{"formula": "NaGeBiTe3", "sg": "P3m1", "xc": "PET-OMat-S (machine-learned potential)", "V/N [Å3/atom]": 31.7}